- CF3 adsorbed on the clean Mo(110) surface, molecular adsorbate, areal density 0.89 nm⁻²: vdW-DF2 shortest bond from adsorbate C to surface Mo 2.28 Å